First-principles data

crystal & case & method & Hirshfeld charge on V [e] & net Hirshfeld charge on the C₅H₅ ligand [e] & Hirshfeld charge on F [e] & unpaired spin population on vanadium from Hirshfeld analysis & Hirshfeld spin density on the cyclopentadienyl ligand & unpaired spin population on fluorine from Hirshfeld analysis \\
\hline
gaseous VCpF & name: (cyclopentadienyl)fluorovanadium & ωB97X-D3(BJ) & 0.38 & -0.06 & -0.32 & 2.77 & 0.21 & 0.02 \\